Simulation summary

| Compound | Space group | Functional | Remark | Excess enthalpy over a mechanical mixture of P4/mmm VPd₂Ag and P4/mmm VPd₂Cu [meV atom⁻¹] |
|---|---|---|---|---|
| V₃Pd₆Cu₂Ag | Cmmm, #65 | DFT (LDA) | doubtful: it includes the strain energy of another functional's geometry | 14.84 |
| V3Pd6CuAg2 | Cmmm | DFT (LDA) | doubtful: it includes the strain energy of another functional's geometry | 11.64 |